compound; space group; functional; result; expt.
CdCl2 (cadmium dichloride); R-3m, no. 166; r²SCAN+D4; "density 4.04 g/cm³; energy above competing phases -135 meV/atom"; density = 4.047 g/cm³ (C19)
RhSnTb; P-62m, no. 189; r2SCAN; "density 10.03 g/cm³; energy above competing phases -71 meV/atom; states at Fermi level 0.64 per eV per atom"; -
AtHfN; Pmmn, no. 59; r²SCAN+D4; "density 8.86 g/cm³; energy above competing phases -100 meV/atom"; -
ZnIn2S4; P21/m; r²SCAN+rVV10; "density 4.39 g/cm³; energy above competing phases 12 meV/atom; cohesive energy 3.58 eV/atom"; ZnIn2S4 ((III)a layered polytype, R3m): density = 4.42 g/cm³
Ba4CuGaSi2; Amm2, no. 38; r²SCAN+rVV10; "density 4.83 g/cm³; energy above competing phases 58 meV/atom; cohesive energy 3.61 eV/atom; states at Fermi level 0.41 per eV per atom"; -
CaCu; Pm-3m; r2SCAN; "density 3.91 g/cm³; energy above competing phases 119 meV/atom; cohesive energy 2.98 eV/atom; states at Fermi level 0.74 per eV per atom"; CaCu (α, Pnma): density = 3.52 g/cm³ (X-ray diffraction)
AcCaNi4; P6/mmm, no. 191; r2SCAN; "density 7.26 g/cm³; energy above competing phases 49 meV/atom; cohesive energy 4.15 eV/atom; states at Fermi level 0.53 per eV per atom"; -
NbNiSi; Pnma; r2SCAN; "density 7.43 g/cm³; energy above competing phases -47 meV/atom; cohesive energy 6.01 eV/atom; states at Fermi level 0.61 per eV per atom"; -
L12 LaPb3; Pm-3m; PBE; "density 10.24 g/cm³; energy above competing phases -18 meV/atom; cohesive energy 3.71 eV/atom; states at Fermi level 0.79 per eV per atom"; -
CdCl4Li2; Cmmm, no. 65; r2SCAN; "density 3.06 g/cm³; energy above competing phases 15 meV/atom; cohesive energy 3.10 eV/atom"; -
Na3TaO4 (sodium orthotantalate); C2/c, no. 15; r²SCAN+rVV10; "density 5.52 g/cm³; energy above competing phases -103 meV/atom; cohesive energy 5.44 eV/atom"; -
Al3BC3; P63/mmc, no. 194; r2SCAN; "density 2.67 g/cm³; energy above competing phases 6 meV/atom; cohesive energy 5.90 eV/atom"; Al3BC3 (phase not stated): density = 2.58 g/cm³ (ceramic)
NbRe2Ti; Fm-3m, no. 225; r2SCAN; "density 13.65 g/cm³; energy above competing phases -13 meV/atom; cohesive energy 6.99 eV/atom; states at Fermi level 0.49 per eV per atom"; -
A15 Nb3Os; -; r2SCAN; "density 11.42 g/cm³; energy above competing phases -60 meV/atom; cohesive energy 7.16 eV/atom; states at Fermi level 0.65 per eV per atom"; density = 11.59 g/cm³
As2Se2Te; P21/c, no. 14; r²SCAN+rVV10; "density 5.23 g/cm³; energy above competing phases -2 meV/atom; cohesive energy 2.90 eV/atom"; -
As2BaIn2; P63/mmc, no. 194; r²SCAN+rVV10; "density 5.75 g/cm³; energy above competing phases 7 meV/atom; cohesive energy 3.53 eV/atom"; -